Zn4STe3 in P-43m / HSE06 / calculated band gap Eg 1.97 eV
Pb4O2SBr2 in C2/m, (010) surface, 4.1 Å film / HSE06 / calculated band gap Eg 3.11 eV
NaAuC2 in P4/mmm, (110) surface, 10.5 Å film / HSE06 / calculated band gap Eg 2.50 eV
Cu₃GeO₄, (010) film, ~11 Å thick, indexed on the ordered crystal's axes, outermost O replaced by S / HSE06 / calculated band gap Eg 0.00 eV
Y2CI2 in P-3m1, sheet, 1 layer / optB86b-vdW / calculated band gap Eg 0.48 eV
(112̄0)-oriented Al₂B₂P₃Sb surface in R3m, film 9.1 angstroms in thickness / HSE06 / calculated band gap Eg 0.97 eV
SnPtS₂Se₂ in Cm, sheet, 1 ML / r2SCAN+D3(BJ)-ATM+SOC / calculated band gap Eg 1.11 eV
Ti₄RhAg, (110) film, ~8 Å thick, outermost Rh replaced by Cu / HSE06 / calculated band gap Eg 0.00 eV
(110)-oriented Cr₄Al surface in I4/m, film 4.5 angstroms in thickness / PBEsol+SOC (remark: doubtful) / calculated band gap Eg 0.00 eV
(110)-oriented ordered Cd₀.₅Zn₀.₅S surface in I4̄2d, film 7.9 angstroms in thickness / PBEsol / calculated band gap Eg 1.97 eV
(100)-oriented MoCr₄ surface in I4/m, film 16.1 angstroms in thickness / HSE06 / calculated band gap Eg 0.00 eV
(110)-oriented rutile magnesium fluoride surface, film 9.8 angstroms in thickness / HISS / calculated band gap Eg 9.32 eV [experiment: bulk MgF2 (P42/mnm): optical gap = 11.8 eV (single crystal)]
ordered PbSe₀.₂₅Te₀.₇₅ in Cmmm / HSE06 / calculated band gap Eg 0.91 eV
Ca₂MgZnN in P4/mmm / LDA / calculated band gap Eg 0.00 eV
CaMg₅Sn₆, (010) film, film thickness ca. 14 Å, Miller indices {110} referred to the underlying tetragonal lattice / HSE03 / calculated band gap Eg 0.00 eV
(010)-oriented HfPd₆Zn₅ surface in Cmmm, film 18.1 angstroms in thickness / HSE06 / calculated band gap Eg 0.00 eV
(110)-oriented Ti₃TaRu₂ surface in P4/mmm, film 6.5 angstroms in thickness / r2SCAN / calculated band gap Eg 0.00 eV
(110)-oriented W₅Ir₄Ni surface in P4/mmm, film 5.8 angstroms in thickness / HSE06 / calculated band gap Eg 0.00 eV
(010)-oriented NaMn₃O₆ surface in C2/m, film 8.4 angstroms in thickness / r2SCAN+rVV10 / calculated band gap Eg 1.10 eV
(101̄0)-oriented Co₅Ni surface in P6̄2m, film 11.1 angstroms in thickness / r2SCAN+rVV10 / calculated band gap Eg 0.00 eV
RbKCdO2 in I4mm, (100) surface, 8.0 Å film / HSE06 / calculated band gap Eg 2.51 eV
Mg2Cd3Se3Te2 in R3m, (11-20) surface, 6.6 Å film / TM / calculated band gap Eg 1.92 eV
ordered Zr₀.₅Ti₀.₅SeS in P2/m / OFR2 (remark: doubtful: the gap is so narrow that the bands may be crossed or inverted) / calculated band gap Eg 0.14 eV
CdHg2SeTe2 in Imm2, (100) surface, 4.5 Å film / r2SCAN / calculated band gap Eg 1.36 eV